DFT-PBEsol gives Al4As3Sb in Cm (+3% isotropic strain within the (010) plane) a mean atomic volume of 25.5 Å³ per atom.